{"compound": "w-aluminum nitride", "system": "(V_N–Hf_Al) defect complex, charge -1, spin 1/2, about C1 symmetry, nucleus: Al with 4 N at 1.87 to 1.90 Å, 3.32 Å from the atom with the most spin", "method": "HSE06 hybrid DFT", "quadrupole coupling eQVzz/h of ²⁷Al [MHz]": 1.85, "field-gradient asymmetry η": 0.57, "net spin on the atom (in its Voronoi cell) [electrons]": 0.002, "net s spin on the atom (in its PAW sphere) [electrons]": 0.001, "net p spin on the atom (in its PAW sphere) [electrons]": 0.001}